DFT results

- CH2CHNH2 adsorbed on Al-terminated NiAl(100): r2SCAN+rVV10//rev-vdW-DF2 (remark: the same calculation in rev-vdW-DF2 missed its lab check on binding energies) harmonic free energy of adsorption at 10 Pa (200 °C) -1.41 eV, harmonic free energy of adsorption at 10 Pa (300 °C) -1.12 eV, harmonic free energy of adsorption at 10 Pa (400 °C) -0.83 eV
- HCl on the mixed aluminum/ruthenium-terminated RuAl (110) surface: r2SCAN+rVV10//rev-vdW-DF2 (remark: the same calculation in rev-vdW-DF2 missed its lab check on binding energies; the slab's lower magnetic state isn't used) harmonic free energy of adsorption at 10 Pa (200 °C) 0.50 eV, harmonic free energy of adsorption at 10 Pa (300 °C) 0.70 eV, harmonic free energy of adsorption at 10 Pa (400 °C) 0.90 eV
- HF adsorbed on the Al-terminated Ni2Al3(10-11) surface: rev-vdW-DF2 (remark: this method missed its lab check on binding energies) harmonic free energy of adsorption at 10 Pa (200 °C) 0.60 eV, harmonic free energy of adsorption at 10 Pa (300 °C) 0.80 eV, harmonic free energy of adsorption at 10 Pa (400 °C) 1.00 eV
- AlCp adsorbed on Al-terminated D023-ZrAl3(110): RPBE//rev-vdW-DF2 (remark: the same calculation in rev-vdW-DF2 missed its lab check on binding energies) harmonic free energy of adsorption at 10 Pa (200 °C) 0.03 eV, harmonic free energy of adsorption at 10 Pa (300 °C) 0.27 eV, harmonic free energy of adsorption at 10 Pa (400 °C) 0.51 eV